{"compound": "an adlayer of Cp on Si-terminated IrSi(011) (axes b < a < c)", "system": "1.57 nm² cell", "method": "RPBE//rev-vdW-DF2", "remark": "not checked against measurements; at best metastable in rev-vdW-DF2; a forced packing, past saturation", "ΔE_f per adsorbate at 5.7 nm^-2 vs. CH4(g) and H2(g), mean [eV]": 8.01}
{"compound": "gas-phase reaction Hf(NCO)(NMe2)3 → Hf(NMe2)3 + NCO", "method": "a collision-limit estimate on PBE0-D3(BJ)", "remark": "not checked against measurements", "log10 of an upper bound on the high-pressure rate constant in s⁻¹ at 200 °C": -40.9, "log10 of an upper bound on the high-pressure rate constant in s⁻¹ at 300 °C": -30.5, "log10 of an upper bound on the high-pressure rate constant in s⁻¹ at 400 °C": -23.1}
{"compound": "antipolar orthorhombic Pbca ZrO2", "system": "epitaxially strained to the (001) plane of the polar phase at -1% biaxial strain, in its own lowest-energy orientation", "method": "r2SCAN+rVV10", "ECN of Zr": 6.8, "mean bond distance of Zr to its bonded neighbours [Å]": 2.144, "ECN of O": 3.4, "mean bond distance of O to its bonded neighbours [Å]": 2.142}
{"compound": "dehydrated amorphous SiO2 surface exposing strained silicon atoms and bearing 1.4 free OH groups per square nanometer", "system": "Si atom (in C3H7Cl2Si; bonded to C and 2 Cl, and to O of the surface) of reacted Si(nPr)Cl3 (split into C3H7Cl2Si (on O) and Cl (on Si)), coverage = 0.69/nm2", "method": "HSE06 ΔSCF on r2SCAN+rVV10 geometries", "remark": "its lab check passed, but had no case like this; one small patch, and a learned potential made the glass; the surface is metastable, as it has a lower form; other products may be lower", "Si 2p3/2 XPS binding energy referred to the vacuum level of the surface before adsorption and calibrated to a single measured peak [eV]": 108.41, "ΔBE(Si 2p3/2) vs. the substrate peak [eV]": -0.44}
{"compound": "wurtzite AlN", "space_group": "P63mc", "system": "Zr on Al's site, charge +1, no free-carrier scattering, 1e20 defects/cm³, averaged over directions", "method": "HSE06 (partly with r2SCAN force constants) + T-matrix and Boltzmann transport", "remark": "the same calculation in r2SCAN missed its lab check on dopants that give free carriers; the defect's scattering is probably a little low", "phonon thermal conductivity degradation (T = 300 K) [%]": 59, "defect contribution to the thermal resistivity at 300 K [m K/kW]": 4.2}
{"compound": "hydrogen interstitial in melt-quenched amorphous InGaZnO4 (3 K/ps)", "system": "mean over samples", "method": "DD-PBE0 + transition-state theory with r2SCAN prefactors", "remark": "a learned potential made the glass; the activation energy is too high, to judge by measurements", "common logarithm of the defect's effective diffusion coefficient in cm² s⁻¹, 100 °C, E_F = E_C, trapping at charge -1 included": -18.1, "common logarithm of the defect's effective diffusion coefficient in cm² s⁻¹, 200 °C, E_F = E_C, trapping at charge -1 included": -14.6, "common logarithm of the defect's effective diffusion coefficient in cm² s⁻¹, 300 °C, E_F = E_C, trapping at charge -1 included": -12.2, "common logarithm of the defect's effective diffusion coefficient in cm² s⁻¹, 400 °C, E_F = E_C, trapping at charge -1 included": -10.6}
{"compound": "H-precovered GaN(0001)", "system": "reaction GaH(g) + H* → GaH2* (insertion in a surface bond) at a surface Ga atom, H coverage of 3/4 monolayer, surface supercell of 1.05 nm²", "method": "r2SCAN+rVV10", "remark": "not checked against measurements", "E_ads of the unreacted molecule (negative = bound) [eV]": -2.60, "energy of the product relative to the separated reactants [eV]": -2.52}
{"compound": "zinc-blende BP", "space_group": "F-43m", "system": "Na on B's site", "method": "r2SCAN", "Bader charge on Na for defect charge state q = +2 [e]": 0.78, "Bader charge on Na for defect charge state q = +1 [e]": 0.78, "Bader charge on Na for defect charge state q = 0 [e]": 0.78, "Bader charge on Na for defect charge state q = -1 [e]": 0.78, "Bader charge on Na for defect charge state q = -2 [e]": 0.77}
{"compound": "Si2Ti", "space_group": "Fddd", "system": "F(i) migration, with a the shortest axis and c the longest, at the highest saddle for diffusion within the (010) plane, F next to 2 Ti and 2 Si, host Si displaced off the lattice sites", "method": "r2SCAN", "F Bader charge [e]": -0.91, "V_Bader(F) [Å³]": 8.8}
{"compound": "Ru", "space_group": "P6_3/mmc", "system": "atomic H_ads on the (0001) face, H at a mid-terrace hcp site, coordinated to 3 terrace Ru atoms, one H every 8.1 Å along the step direction, B-type step (close-packed, triangular microfacet), unreconstructed stepped (01-19) surface with alternating A/B steps and terraces averaging 10.5 Å wide", "method": "PBEsol", "perpendicular distance d_⊥ above the bulk-terminated terrace [Å]": 1.02, "shortest H-Ru interatomic distance [Å]": 1.88}
{"compound": "C2H6 adsorbed on Si-terminated Mo5Si3(110)", "method": "rev-vdW-DF2", "ΔZPVE on adsorption [eV]": 0.01, "total net Bader charge summed over the adsorbate atoms [e]": -0.04, "adsorption-induced work function shift Δφ for a surface area of 1.01 nm² per adsorbate [eV]": -0.07, "ω_max of the adsorbate (harmonic) [cm-1]": 3005}
{"compound": "gas-phase ion-pair formation e⁻ + HfCl2(OMe) → HfCl2⁻ + OCH3⁺ (rearranged) + e⁻", "method": "B2GP-PLYP-D3(BJ)//ωB97X-D3(BJ)", "remark": "not checked against measurements", "thermochemical threshold at 0 K [eV]": 11.19}